| crystal | case | functional | remark | molecular adsorption energy (negative if bound) [eV] |
|---|---|---|---|---|
| amorphous Ta2O5 surface bearing 4.7 OH groups per nm² | MoO2Cl2 adsorbed on a full inhibitor layer of ethanol (bound by EtOH + OH* → C2H5O* + H2O; 4.7 per nm²), less one molecule per cell,, 1.27 nm² surface unit cell | rev-vdW-DF2//r2SCAN+rVV10 | not checked against measurements; one patch of a glass that a learned potential made; the slab has a lower form | -0.90 |
| clean Co(0001) | MoO2Cl2 adsorbed, 0.84 nm² surface unit cell | optB88-vdW//r2SCAN+rVV10 | not checked against measurements | -2.23 |
| amorphous HfO2 surface bearing 6.7 OH groups per nm² | trichloro(cyclopentadienyl)hafnium adsorbed on a full inhibitor layer of (dimethylamino)trimethylsilane (bound by SiMe3(NMe2) + H* → SiC3H9* + C2H7N; 2.5 per nm²), less one molecule per cell,, 1.19 nm² surface unit cell | r2SCAN+rVV10 | not checked against measurements; includes a rearrangement of the surface; one patch of a glass that a learned potential made | -1.28 |
| bare W(110) | tetrakis(dimethylamido)hafnium adsorbed on a full inhibitor layer of ethanethiol (bound by EtSH → C2H5S* + ½ H2; 6.1 per nm²), 1.48 nm² cell | optB88-vdW//r2SCAN+rVV10 | not checked against measurements | -0.71 |
| clean Cu(111) | RuO4 adsorbed on a full inhibitor layer of ethanethiol (bound by EtSH → C2H5S* + ½ H2; 6.1 per nm²), 1.48 nm² surface unit cell | rev-vdW-DF2//r2SCAN+rVV10 | not checked against measurements; the adsorbed precursor is ionized, so this holds only at about one per cell | -0.85 |
| amorphous SiO2 surface bearing 4.1 OH groups per nm² | W(CO)6 adsorbed, 1.45 nm² surface unit cell | HSE06-D3(BJ)//r2SCAN+rVV10 | not checked against measurements; one patch of a glass that a learned potential made; the slab has a lower form | -0.91 |
| pristine TiN(100) | bis(ethylbenzene)molybdenum adsorbed on a full inhibitor layer of butanethiol (bound by BuSH → C4H9S* + ½ H2; 5.6 per nm²), less one molecule per cell,, 1.78 nm² surface unit cell | rev-vdW-DF2//r2SCAN+rVV10 | not checked against measurements; a structure isn't fully relaxed; its electronic state is in doubt; the reference layer relaxed to a lower form | -0.65 |
| bare Mo(110) | tricarbonyl(cycloheptatriene)molybdenum adsorbed on a full inhibitor layer of aniline (bound by aniline → C6H6N* + ½ H2; 2.6 per nm²), less one molecule per cell,, 1.54 nm² cell | optB88-vdW//r2SCAN+rVV10 | not checked against measurements; the adsorbed molecule has taken so much charge that it has all but reacted | -4.54 |